Simulation summary

CdTe (F-43m), under uniaxial tension along [221], all other stress components relaxed | r2SCAN | lateral strain ε<sub>lat</sub> normal to the plane containing the load axis and [1-10] at 1% longitudinal tensile strain -0.5 % | lateral strain ε<sub>lat</sub> normal to the plane containing the load axis and [1-10] at 2.5% longitudinal tensile strain -1.4 % | lateral strain ε<sub>lat</sub> normal to the plane containing the load axis and [1-10] at 5% longitudinal tensile strain -2.9 % | lateral strain ε<sub>lat</sub> normal to the plane containing the load axis and [1-10] at 7.5% longitudinal tensile strain -4.4 % | lateral strain ε<sub>lat</sub> normal to the plane containing the load axis and [1-10] at 10% longitudinal tensile strain -6.0 % | lateral strain ε<sub>lat</sub> normal to the plane containing the load axis and [1-10] at 12.5% longitudinal tensile strain -7.9 %
Ru (P6<sub>3</sub>/mmc), periodically ordered alloy containing 1 Ag_Ru per 16 Ru lattice sites, neutral Ru<sub>15</sub>Ag supercell, space group P-6m2, uniaxial tension along [0001], all other stress components relaxed | r2SCAN (remark: run without spin, though a magnetic state lies lower at the highest stress) | lateral strain ε<sub>lat</sub> normal to the plane containing the load axis and [2-1-10] at 12.5% longitudinal tensile strain -2.4 % | lateral strain ε<sub>lat</sub> normal to the plane containing the load axis and [2-1-10] at 15% longitudinal tensile strain -2.8 % | lateral strain ε<sub>lat</sub> normal to the plane containing the load axis and [2-1-10] at 17.5% longitudinal tensile strain -3.2 % | lateral strain ε<sub>lat</sub> normal to the plane containing the load axis and [2-1-10] at 20% longitudinal tensile strain -3.6 %
Y<sub>2</sub>O<sub>3</sub> (Ia-3), bixbyite-type, [100] tensile loading, all other stress components relaxed | r2SCAN (remark: past the first instability in r2SCAN) | lateral strain ε<sub>lat</sub> normal to the plane containing the load axis and [010] at 24.4% longitudinal tensile strain 1.4 % | lateral strain ε<sub>lat</sub> normal to the plane containing the load axis and [010] at 25% longitudinal tensile strain 2.3 %
InP (F-43m), ordered alloy with N on 1 of 8 P sites, neutral In8P7N cell of symmetry F-43m, in tension along [111], other stresses relaxed | r2SCAN (remark: past the peak, where the crystal may have given way) | lateral strain ε<sub>lat</sub> normal to the plane containing the load axis and [1-10] at 10.3% longitudinal tensile strain -1.3 %
CoAl (Pm-3m), compression ∥ [100], all other σ<sub>ij</sub> = 0 | r2SCAN (remark: run without spin, though a magnetic state lies lower at the highest stress; past the first instability in r2SCAN) | lateral strain in the [010] direction at 20% axial compression 7.1 % | lateral strain in the [010] direction at 22% axial compression 9.2 % | lateral strain in the [010] direction at 24% axial compression 11.0 % | lateral strain in the [010] direction at 26% axial compression 12.6 % | lateral strain in the [010] direction at 28% axial compression 14.7 % | lateral strain in the [010] direction at 30% axial compression 16.3 %
TaAl<sub>3</sub> (I4/mmm), D0₂₂, ideal tension in [111], relaxed transverse and shear stresses | r2SCAN | lateral strain ε<sub>lat</sub> normal to the plane containing the load axis and [1-10] at 1% longitudinal tensile strain -0.2 % | lateral strain ε<sub>lat</sub> normal to the plane containing the load axis and [1-10] at 2.5% longitudinal tensile strain -0.5 % | lateral strain ε<sub>lat</sub> normal to the plane containing the load axis and [1-10] at 5% longitudinal tensile strain -1.0 % | lateral strain ε<sub>lat</sub> normal to the plane containing the load axis and [1-10] at 7.5% longitudinal tensile strain -1.5 % | lateral strain ε<sub>lat</sub> normal to the plane containing the load axis and [1-10] at 10% longitudinal tensile strain -2.0 % | lateral strain ε<sub>lat</sub> normal to the plane containing the load axis and [1-10] at 12.5% longitudinal tensile strain -2.6 %
Ge (Fd-3m), periodically ordered alloy containing 1 P_Ge per 16 Ge lattice sites, neutral Ge<sub>15</sub>P supercell, space group R3m, uniaxial tension along [111], all other stress components relaxed | r2SCAN | lateral strain ε<sub>lat</sub> normal to the plane containing the load axis and [1-10] at 1% longitudinal tensile strain -0.3 % | lateral strain ε<sub>lat</sub> normal to the plane containing the load axis and [1-10] at 2.5% longitudinal tensile strain -0.6 % | lateral strain ε<sub>lat</sub> normal to the plane containing the load axis and [1-10] at 5% longitudinal tensile strain -1.0 % | lateral strain ε<sub>lat</sub> normal to the plane containing the load axis and [1-10] at 7.5% longitudinal tensile strain -1.3 % | lateral strain ε<sub>lat</sub> normal to the plane containing the load axis and [1-10] at 10% longitudinal tensile strain -1.6 % | lateral strain ε<sub>lat</sub> normal to the plane containing the load axis and [1-10] at 12.5% longitudinal tensile strain -1.8 %
SiC (F-43m), under a constant hydrostatic tension of 2 GPa, in tension along [100], other stresses relaxed, stress and strain counted from the hydrostatic state | r2SCAN | ε<sub>trans</sub> along [010] at ε<sub>axial</sub> = +15% -2.0 % | ε<sub>trans</sub> along [010] at ε<sub>axial</sub> = +17.5% -2.1 % | ε<sub>trans</sub> along [010] at ε<sub>axial</sub> = +20% -2.1 % | ε<sub>trans</sub> along [010] at ε<sub>axial</sub> = +22.5% -2.0 % | ε<sub>trans</sub> along [010] at ε<sub>axial</sub> = +25% -1.8 % | ε<sub>trans</sub> along [010] at ε<sub>axial</sub> = +27.5% -1.5 %